Simulation summary

## Na₃CrO₄ (100) in I-42m, No. 121, 5.0 Å slab
r2SCAN+rVV10 results
ionization energy: 2.67 eV

## K₂TiBr₄I₂ in C2/m, No. 12, Nb_Ti defect, site fraction 1/4
r2SCAN results
lattice constant a: 13.34 Å
lattice constant b: 7.483 Å
lattice constant c: 7.624 Å
mean distance from the doped site to its 6 nearest neighbours: 2.661 Å
change in volume per atom: 0.710 %

## CsLiCdTe₂ in I-4m2, No. 119
PBEsol results
mean electron mass: 0.17 m_e

## ZnP₂ in Pna2₁, No. 33
PBEsol results
remark: without LO-TO splitting
top optical phonon: 469 cm-1